* P42/nmc tetragonal ZrO2, Ga on 6.25% of cation sites, compensating O vacancies on 1.56% of O sites, epitaxially strained to the (111) plane of the polar phase at -1% biaxial strain, in its own lowest-energy orientation, single Zr30Ga2O63 SQS: PBEsol (remark: not checked against measurements) tr(ε∞)/3 5.48